{"formula": "Sb2TeSe2", "sg": "#160", "case": "p-type carriers", "xc": "r²SCAN + spin-orbit coupling", "remark": "The undoped crystal's own electrons and holes change the coefficient by 10 μV/K or more up to 10¹⁹ per cm³ at 600 K and up to 10²⁰ at 900 K, and the second set's often at heavier doping and lower temperature too. Those values hang on the gap, and on giving electrons and holes the same relaxation time. r2SCAN usually makes a gap too narrow. HSE06 gives these bands a gap of 0.32 eV", "thermoelectric power (TEP) at 600 K with doping of 1e+18 per cubic centimetre [μV K⁻¹]": 133, "thermoelectric power (TEP) at 600 K with doping of 1e+19 per cubic centimetre [μV K⁻¹]": 352, "thermoelectric power (TEP) at 600 K with doping of 1e+20 per cubic centimetre [μV K⁻¹]": 229, "thermoelectric power (TEP) at 600 K with doping of 1e+21 per cubic centimetre [μV K⁻¹]": 84}
{"formula": "Y2TeO6", "sg": "#19", "case": "p-type carriers", "xc": "HSE06 + spin-orbit coupling", "remark": "The holes are so heavy that they may hop rather than move in bands, which the calculation assumes", "thermoelectric power (TEP) at 600 K with doping of 1e+18 per cubic centimetre [μV K⁻¹]": 840, "thermoelectric power (TEP) at 600 K with doping of 1e+19 per cubic centimetre [μV K⁻¹]": 642, "thermoelectric power (TEP) at 600 K with doping of 1e+20 per cubic centimetre [μV K⁻¹]": 443, "thermoelectric power (TEP) at 600 K with doping of 1e+21 per cubic centimetre [μV K⁻¹]": 243}
{"formula": "MgPSeS2", "sg": "#12", "case": "p-type carriers", "xc": "HSE06 + spin-orbit coupling", "thermoelectric power (TEP) at 600 K with doping of 1e+18 per cubic centimetre [μV K⁻¹]": 698, "thermoelectric power (TEP) at 600 K with doping of 1e+19 per cubic centimetre [μV K⁻¹]": 500, "thermoelectric power (TEP) at 600 K with doping of 1e+20 per cubic centimetre [μV K⁻¹]": 305, "thermoelectric power (TEP) at 600 K with doping of 1e+21 per cubic centimetre [μV K⁻¹]": 126}
{"formula": "YScN2", "sg": "#166", "case": "CB electrons", "xc": "r²SCAN + spin-orbit coupling", "remark": "The undoped crystal's own electrons and holes change the coefficient by 10 μV/K or more up to 10¹⁸ per cm³ at 600 K and up to 10¹⁹ at 900 K, and the second set's often at heavier doping and lower temperature too. Those values hang on the gap, and on giving electrons and holes the same relaxation time. r2SCAN usually makes a gap too narrow. HSE06 gives these bands a gap of 0.94 eV", "thermoelectric power (TEP) at 600 K with doping of 1e+18 per cubic centimetre [μV K⁻¹]": -325, "thermoelectric power (TEP) at 600 K with doping of 1e+19 per cubic centimetre [μV K⁻¹]": -334, "thermoelectric power (TEP) at 600 K with doping of 1e+20 per cubic centimetre [μV K⁻¹]": -158, "thermoelectric power (TEP) at 600 K with doping of 1e+21 per cubic centimetre [μV K⁻¹]": -46}
{"formula": "Ca3VN3", "sg": "Cmcm", "case": "holes", "xc": "HSE06 + spin-orbit coupling", "thermoelectric power (TEP) at 600 K with doping of 1e+18 per cubic centimetre [μV K⁻¹]": 778, "thermoelectric power (TEP) at 600 K with doping of 1e+19 per cubic centimetre [μV K⁻¹]": 580, "thermoelectric power (TEP) at 600 K with doping of 1e+20 per cubic centimetre [μV K⁻¹]": 381, "thermoelectric power (TEP) at 600 K with doping of 1e+21 per cubic centimetre [μV K⁻¹]": 176}
{"formula": "hexagonal zirconium monoxide", "case": "p-type carriers", "xc": "r²SCAN + spin-orbit coupling", "remark": "The undoped crystal's own electrons and holes change the coefficient by 10 μV/K or more up to 10²⁰ per cm³ at 300 K, up to 10²¹ at 600 K and up to 10²¹ at 900 K, and the second set's often at heavier doping and lower temperature too. Those values hang on the overlap, and on giving electrons and holes the same relaxation time. r2SCAN can close a real gap. HSE06 gives these bands no gap", "thermoelectric power (TEP) at 600 K with doping of 1e+18 per cubic centimetre [μV K⁻¹]": 7, "thermoelectric power (TEP) at 600 K with doping of 1e+19 per cubic centimetre [μV K⁻¹]": 9, "thermoelectric power (TEP) at 600 K with doping of 1e+20 per cubic centimetre [μV K⁻¹]": 27, "thermoelectric power (TEP) at 600 K with doping of 1e+21 per cubic centimetre [μV K⁻¹]": 48}
{"formula": "Ba2InO3Br", "sg": "#129", "case": "CB electrons", "xc": "HSE06 + spin-orbit coupling", "thermoelectric power (TEP) at 600 K with doping of 1e+18 per cubic centimetre [μV K⁻¹]": -459, "thermoelectric power (TEP) at 600 K with doping of 1e+19 per cubic centimetre [μV K⁻¹]": -265, "thermoelectric power (TEP) at 600 K with doping of 1e+20 per cubic centimetre [μV K⁻¹]": -107}
{"formula": "Zr2TiNi3PdAs4", "sg": "#6", "case": "CB electrons", "xc": "HSE06 + spin-orbit coupling", "thermoelectric power (TEP) at 600 K with doping of 1e+18 per cubic centimetre [μV K⁻¹]": -6, "thermoelectric power (TEP) at 600 K with doping of 1e+19 per cubic centimetre [μV K⁻¹]": -7, "thermoelectric power (TEP) at 600 K with doping of 1e+20 per cubic centimetre [μV K⁻¹]": -15, "thermoelectric power (TEP) at 600 K with doping of 1e+21 per cubic centimetre [μV K⁻¹]": -63}